| compound | space group | case | theory | remark | result |
|---|---|---|---|---|---|
| Mg3Nb2O8 | C2/m | -1.5% uniaxial strain along [001] | MACE-MPA-0 (machine-learned potential) | - | E_strained − E_unstrained 1.266 meV atom⁻¹; uniaxial stress (tension positive) -2.175 GPa |
| Ga3Al2N5 | Imm2 | - | DFT (PBEsol) | - | mean electronic dielectric constant ε∞ 5.350; directionally averaged long-wavelength refractive index 2.313 |
| CsRbBi2S4 | C2 | - | MS1 | doubtful | hole effective mass mh* harmonically averaged over directions 3.863 m0 |
| Pb2IrRhN2 | Pmmm | - | vdW-DF | without LO-TO splitting | maximum zone-center phonon frequency (no LO-TO splitting) 790 cm^-1 |